DFT results

crystal & case & theory & remark & log10 of the reverse rate constant in s⁻¹ at 300 °C, per site at unit coverages \\
\hline
HCOOH(ads) → CHOH(ads) + O(ads) on Ru(10-15) at a C2H5 precoverage of 5.9 nm⁻² & surface cell area 1.35 nm² & harmonic transition-state theory on RPBE//rev-vdW-DF2 & the layer rearranges into a higher form than its reference, and a lower one may exist; the layer rearranges into a lower form than its reference; the layer has a lower arrangement that the search missed; the search may have missed a lower arrangement of the layer & -1.9 \\
the reaction H2O2* → OOH* + H* on Ir(111) precovered with 1.9 (EtCp) per nm² & 1.61 nm² cell & harmonic transition-state theory on r2SCAN+rVV10//rev-vdW-DF2 & the same calculation in rev-vdW-DF2 missed its lab check on clean surfaces' barriers; an adsorbed state may be short-lived & 9.1 \\